DFT results

HfGa (Pbcm), (100) slab; RPBE (remark: on (100), next to Hf); RPBE activation energy for CO₂* dissociation: 0.76 eV; ETS for CO₂ dissociation in RPBE: -0.47 eV
SrPtGe₃ (I4mm), (100) slab; RPBE (remark: on (100), C next to Ge, O to Ge and Sr); RPBE activation energy for CO₂* dissociation: 1.32 eV; DFT-RPBE CO₂ dissociation barrier starting from the gas-phase molecule: 0.661 eV; ETS for CO₂ dissociation in RPBE: 0.66 eV
CrNb₃S₆ (P6₃22), (0001) slab; RPBE (remark: on (0001), next to Cr); RPBE activation energy for CO₂* dissociation: 0.75 eV; DFT-RPBE CO₂ dissociation barrier starting from the gas-phase molecule: 0.506 eV; RPBE dissociative adsorption energy of CO₂ (adjacent fragments): -0.10 eV; ETS for CO₂ dissociation in RPBE: 0.51 eV
HfCuGe₂ (P4/nmm), (112) slab; RPBE (remark: on (112), C next to Cu, O to Hf); RPBE activation energy for CO₂* dissociation: 0.44 eV; DFT-RPBE CO₂ dissociation barrier starting from the gas-phase molecule: 0.223 eV; ETS for CO₂ dissociation in RPBE: 0.22 eV